Computed values

| compound | symmetry | method | superconducting temperature by anisotropic Eliashberg theory in r2SCAN [K] |
|---|---|---|---|
| PdAu3Be4 | R3 | anisotropic Eliashberg theory in r2SCAN | 3.3 |
| Hf2TlC | P63/mmc | anisotropic Eliashberg theory in r2SCAN | 0.0 |
| Os1 Sm3 | Pnma, #62 | anisotropic Eliashberg theory in r2SCAN | 0.4 |
| Ga1 Pt7 | Fm-3m, #225 | anisotropic Eliashberg theory in r2SCAN | 1.8 |
| Sc6N5 | C2/m | anisotropic Eliashberg theory in r2SCAN | 0.0 |